## Mg2Hg3Zn3S8 (P3m1), -2% biaxial strain in the (0001) plane
HSE06@PBE results
computed energy gap: 1.2 eV